Calculated properties

rev-vdW-DF2 predicts that CF2O* on Mo(110) (remark: some starts fell apart, so it may be short-lived) has a smallest bond length between O of the adsorbate and Mo of the surface of 2.22 Å, a smallest bond length between C of the adsorbate and Mo of the surface of 2.28 Å, an O–C bond length in the adsorbate of 1.44 Å and a longest C–F bond in the adsorbed species of 1.40 Å.